DFT results

Q: What does transition-state theory on optB88-vdW//r2SCAN+rVV10 give for HfCl4 adsorbed on a full inhibitor layer of dichlorodimethylsilane (bound by SiMe2Cl2 + H* → SiC2H6Cl* + HCl; 2.8 per nm²), less one molecule per cell, on amorphous SiO2 surface with an OH density of 4.1 nm⁻² (1.45 nm² cell, gas at 10 Pa) (remark: not checked against measurements; one patch of a glass that a learned potential made; the slab has a lower form; with estimated vibrations)?
A: The log10 of the equilibrium site occupancy (fraction of sites) by the intact molecule at 250 °C, neglecting reactions is -4.3.

Task: estimate the transition-state theory on rev-vdW-DF2//r2SCAN+rVV10 result for bis(cyclopentadienyl)ruthenium adsorbed on a full inhibitor layer of acetic acid (bound by AcOH + NH2* → C2H3O2* + NH3; 4.3 per nm²), less one molecule per cell, on amorphous Si3N4, surface groups: 4.3 NH2/nm² + 4.3 NH/nm² (1.16 nm² cell, gas at 10 Pa) (remark: not checked against measurements; one patch of a glass that a learned potential made; the slab has a lower form; with estimated vibrations).
Answer: log10 of the equilibrium site occupancy (fraction of sites) by the intact molecule at 250 °C, neglecting reactions -6.6

Q: What does transition-state theory on r2SCAN+rVV10 give for isopropoxodimethylaluminium adsorbed on a full inhibitor layer of aniline (bound by aniline → C6H6N* + ½ H2; 2.0 per nm²) on clean (110) surface of tungsten (1.48 nm² cell, gas at 10 Pa) (remark: not checked against measurements; with estimated vibrations)?
A: The log10 of the equilibrium site occupancy (fraction of sites) by the intact molecule at 250 °C, neglecting reactions is 0.0.